Formula	Symmetry	System	Method	Lowest optical phonon at the zone centre (negative if imaginary) [cm⁻¹]
C24H12	P21/c	at 1 GPa	rVV10	46.08
Mo$_{4}$Ta$_{3}$	No. 139	-	PET-OMat-S (machine-learned potential)	65.16
CdSeSnTe	-	two-dimensional (2D) nanosheet, ε$_{biax}$ = -1% in plane	LDA	14.79
gray Se	-	+1.5% [11-20] uniaxial strain	MACE-MPA-0+D3(BJ) (machine-learned potential)	83.31